Calculated properties

Crystal & Case & Theory & Lowest Wiberg bond order from W to the ligand's O & Highest Wiberg bond order from W to the ligand's O & Minimum W=O Wiberg bond order & Maximum W–O(oxo) Wiberg bond index (WBI) \\
\hline
[WO3(H2SiO4)]2− in water & distorted trigonal bipyramidal, singlet, ligand bound by 2 O, protonated at O ×2; ligand, in any protonation state: silicate & ωB97M-V/SMD//B3LYP-D4 with no outer waters & 0.34 & 0.55 & 1.43 & 1.44 \\